DFT results

| compound | symmetry | case | theory | remark | result |
|---|---|---|---|---|---|
| reconstructed variant of F-bearing amorphous Al₂O₃ | - | one impact of a neutral 5 eV H atom, normal incidence at 0 K, aimed 0.1 Å off the highest Al, the path missing an F 1.3 Å above the top by 0.84 Å and a top-level Al by 0.10 Å, when the force on the projectile is largest | r2SCAN molecular dynamics | one trajectory, not a mean; a learned potential made the glass | force on the projectile 8.7 eV/Å; distance from the projectile to the nearest Al atom 1.32 Å; depth of the projectile (below the host's highest atom, negative above it) -1.19 Å; kinetic energy of the projectile 2.31 eV |
| MoCl5 adsorbed on fluorinated rutile SnO2(110), with 4.7 terminal F and 4.7 bridging F per nm² | - | coverage 0.78 per nm², intact | r2SCAN+rVV10 | not checked against measurements; the gap nearly closes, so it's sensitive to the cell and method; depends on the slab's thickness | adsorption energy (negative if bound) -0.91 eV |
| m-zirconia | - | Nb–C defect pair (Nb_Zr–C_O), charge 0, spin 1/2, on the O site with 4 Zr at a mean 2.21 Å, about C1 symmetry, nucleus: Zr with 6 O at 2.04 to 2.32 Å and 1 C at 2.27 Å, 2.27 Å from the atom with the most spin | DD-PBE0 on HSE06 geometries | this charge is never the stable one | net spin on the atom (in its Voronoi cell) 0.026 electrons |
| sphalerite-type cadmium telluride | - | substitutional Co on the Cd site (Co_Cd), most stable configuration of each charge state | hybrid DFT (HSE06) | not checked against measurements | relaxation volume (charge 0) -15.7 Å³; slope of the formation energy with tensile biaxial strain in the (001) plane (charge 0) 27 meV/%; slope of the formation energy with tensile strain under uniaxial stress along [110] (charge 0) 14 meV/% |
| hexagonal lanthanum oxide | P3̄m1 | substitutional C on the La site (C_La), N↑ − N↓ equivalent to 1 μB at q = -2 and 2 μB at q = -3, higher-lying local minimum at q = -3 | DD-r2SCAN | it has rearranged away from the named sites; one charge is never the lowest (negative U); the same atoms are lower as another defect; one vibration describes it poorly; such values missed their lab check | Huang Rhys factor (charge -2, from the geometry of charge -3) 47; effective phonon energy (charge -2, along the -2/-3 configuration coordinate) 20 meV; effective phonon energy (charge -3, along the -2/-3 configuration coordinate) 19 meV |
| Ti (titanium) | P6₃/mmc | La substitutional (La_Ti) | RPBE on r2SCAN geometries | not checked against measurements | solution energy (against bulk La) 1.69 eV |
| non-crystalline GeS₂ | - | reaction S-S + CH3OH → S-OCH3 + H-S of one molecule with one S-S bond, at the bond with the most stable TS found | rev-vdW-DF2 on r2SCAN+rVV10 geometries | barely checked against measurements; a learned potential made the glass; probably about 0.2 eV too low, to judge by coupled cluster on molecules; a higher saddle may lie on the way | activation barrier (from the molecule's lowest state beside the bond) 2.24 eV |
| non-crystalline In–Ga–Zn oxide with [In]:[Ga]:[Zn] = 1:3:2 | - | Ga atom (bonded to 4 O; 3.54 Å from the defect) at an O vacancy with one H 2.5 Å away (charge -1; as H on metal; the missing O was bonded to 2 In, 1 Ga and 1 Zn; the metals nearest to the vacant site are In at 1.8 Å, In at 1.9 Å, Ga at 2.3 Å, Zn at 2.5 Å and Zn at 3.7 Å) | LAK on r2SCAN geometries | such values missed their lab check; a learned potential made the glass; metals trap two of the electrons, and in HSE06 such forms are almost never as stable as charge +1 | quadrupole coupling C_Q of ⁷¹Ga -8.8 MHz |
| Co solute at the Σ9 (221)[11̄0] STGB in fcc Ir | - | solute in place of Ir, solute density per area 1.13 nm⁻² | DFT (LDA) | - | magnetic moment of the Co solute 1.31 μB |
| Al(CH₃CH(CH₂)CH₃)F fragment adsorbed on the aluminum-terminated (101̄1) surface of Ni₂Al₃ | - | - | optB88-vdW//rev-vdW-DF2 | the same calculation in rev-vdW-DF2 missed its lab check | formation energy (against Al(s), CH4(g), HF(g) and H2(g)) -0.37 eV |
| (OH + H)/Ge(100)-(2×1) with one pair on every dimer and all pairs oriented alike along the row | - | band of the Ge-O stretch of OH bonded to Ge (4 modes per cell) at the reacting site before the step O-H* + SiMe3(NMe2) → O-SiMe3* + HNMe2, cell area 1.3 nm² | DFT (PBEsol) | not checked against measurements; rough, from few k-points | infrared intensity (per cell, summed over both in-plane directions) 140 km/mol |
| F on O's site in amorphous InGaZnO4 (cooled at 3 K/ps) | - | charge +1, as a fluoride ion, with F bonded to Ga at 2.11 Å, In at 2.19 Å | DFT (r2SCAN) | a learned potential made the glass | highest harmonic wavenumber of the defect's atoms, with the host held 339 cm-1; Bader charge of that F -0.80 e |
| O_i point defect near the interface of a-Al₂O₃ on a-InGa₃Zn₂O₈ | - | z = 6.9 Å into a-InGa₃Zn₂O₈ (z = 0 at interface 2), nearest bonded atoms 2 O at q = +2, 1 Ga and 2 In at q = -2, εF = ε_VBM of a-InGa₃Zn₂O₈, μ set by molecular O₂ | DFT (r2SCAN) | one site in one model; includes a wider rearrangement of the stack; the defect moves or rebonds away from this site; not converged with the cell's size; its depth differs with its charge; not checked against measurements | formation energy (charge -1) 1.82 eV |
| wurtzite aluminum nitride | P6₃mc | substitutional Pd on the Al site (Pd_Al), charge state -3 | hybrid DFT (HSE06) | from a small supercell, whose images affect the defect strongly; rough, as an atom is too loosely held to be harmonic | on-site force constant of Pd (softest direction) 2.8 eV/Å²; on-site force constant of Pd (intermediate direction) 4.1 eV/Å²; on-site force constant of Pd (stiffest direction) 9.8 eV/Å² |
| the reaction Ti(N(CH3)2)3Cp(g) + 8 Al(CH3)2Cl(g) + 9/2 H2(g) → Al3Ti(s) + AlCp(g) + 4 Al(CH3)Cl2(g) + 3 HCN(g) + 15 CH4(g) | - | - | optB88-vdW//rev-vdW-DF2 | this method missed its lab check, putting depositions too far uphill | electronic reaction energy -1.33 eV; reaction free energy with each gas at 1 bar (200 °C) -6.15 eV; reaction free energy with each gas at 1 bar (300 °C) -7.18 eV; reaction free energy with each gas at 1 bar (400 °C) -8.17 eV |
| β-Si₃N₄(0001) (6.0 NH₂/nm², 6.0 NH/nm²) | - | Co atom (in a molecule with no bond to the surface; bonded to 5 C and Co; one of 2 alike) of intact adsorbed dicobalt hexacarbonyl tert-butylacetylene, areal coverage of 0.67 per square nanometer | HSE06 ΔSCF on r2SCAN+rVV10 geometries | not checked against measurements; less sure, as electrons probably drifted into a level that the hole pulls down; less sure for a transition metal in a compound | core-level Co 2p3/2 binding-energy shift (relative to Co bonded to 5 C and Co in gaseous CCTBA) -0.98 eV |